formula  space group  system  theory  remark  result
SnSiO4  I41/amd  (110) facet, 9.3 Å slab  HSE06@PBE  -  ionisation energy 9.2 eV
ReO3-type ScF3  -  neutral interstitial H, cell size N_atoms = 32  r2SCAN  -  maximum host-atom displacement Δr_max 0.008 angstrom
W2Mo3  C2/m  -  PBEsol  -  unit-cell edge length a 12.96 angstrom; cell parameter along the b axis 4.442 angstrom; lattice constant c 2.718 angstrom; volumetric mass density 14.05 g cm⁻³; average nearest-neighbor distance 2.718 angstrom; conventional-cell β 98.00 degrees
Al3P2As  P3m1  (11-20) facet, 5.9 Å slab  HSE06@PBE  -  electron affinity χ 4.9 eV
SnGe3  P3m1  -  PBE  -  average DOS within approximately ±0.2 eV of the Fermi level 0.080 states/eV per atom
6H-CdI2  P3m1  sheet, 4 layers  PBE+D3(BJ)  -  average nearest-neighbor distance 2.998 angstrom; distance between the outermost atomic planes 24.08 angstrom; mean spacing of neighbouring layers 6.870 angstrom
NbMo3Te8  Pm  -  PBE+D3(BJ)  -  volumetric mass density 7.953 g cm⁻³; average nearest-neighbor distance 2.741 angstrom; unit-cell edge length a 6.404 angstrom; cell parameter along the b axis 3.489 angstrom; lattice constant c 13.13 angstrom; conventional-cell β 94.28 degrees
ScBi3O4Se2  Amm2  -  PBEsol  -  volume per atom 17 Å³ per atom
Ga2Al2GeO8  C2/m  (001) facet, 22.9 Å slab  MS2  -  calculated band-gap energy 1.8 eV
SrCaTi2O6  I-42m  (100) facet, 5.4 Å slab  PET-OMAD-S+D3(BJ) (machine-learned potential)  -  surface energy per unit area 1.4 J/m²
TaW3S6Te2  P3m1  Sb substituting for Te (next to 3 W), 25% Sb  rev-vdW-DF2  doubtful  average DOS within approximately ±0.4 eV of the Fermi level 0.313 states/eV per atom
HfS2  -  sheet  PBEsol  -  ionisation energy 6.3 eV
MgCdZn2O4  I-42m  -  PBEsol  -  volume per atom 13 Å³ per atom
Ga2AlPAs2  Pm  neutral P antisite on the Al site (next to 1 As and 3 P), cell size N_atoms = 24  PBEsol  -  mean radial shift ⟨Δr⟩ of the defect's first neighbours (negative if inward) -0.013 angstrom; maximum host-atom displacement Δr_max 0.124 angstrom
CdHgS2  Pmn21  -  r2SCAN  -  calculated E_g (direct) 0.621 eV
Hf2ZrS6  R-3  sheet, 2-layer  PET-OMat-S+D3(BJ) (machine-learned potential)  -  cleaving energy 0.4 J/m²
NaCl-type CaSe  -  (110) facet, 4.2 Å slab  PBE  -  average nearest-neighbor distance 2.791 angstrom; film thickness t from the outermost nuclear positions 2.264 angstrom; separation of the closest pair of atoms 2.791 angstrom
CsRbPtCl6  F-43m  -  PBEsol  -  volumetric mass density 4.098 g cm⁻³; average nearest-neighbor distance 2.596 angstrom; unit-cell edge length a 10.05 angstrom; mean bond length at the Cs site for 12-fold coordination 3.558 angstrom; mean bond length at the Rb site for 12-fold coordination 3.558 angstrom
NbPt2Si3  Pmc21  Hf-for-Nb substitution, sublattice concentration 1/4  optB88-vdW  -  average DOS within approximately ±0.4 eV of the Fermi level 0.336 states/eV per atom
PtPdGe2  Pmc21  -  WC  doubtful: it includes the strain energy of another functional's geometry  E_f -0.4 eV atom⁻¹
InGaS2  R3m  sheet, 3-layer  PBEsol+D3  doubtful  ionisation energy 5.3 eV
Heusler MnNi2Sb  Fm-3m  (110) facet, 8.4 Å slab  r2SCAN  -  magnetic moment 1.1 μB/atom
AuCrO2  R-3m  -  PBE  -  unit-cell edge length a 3.034 angstrom; lattice constant c 18.66 angstrom; volumetric mass density 9.408 g cm⁻³; average nearest-neighbor distance 2.038 angstrom; separation of the closest pair of atoms 2.006 angstrom
YGaScInN4  Pmm2  -  PBE  -  calculated band-gap energy 1.6 eV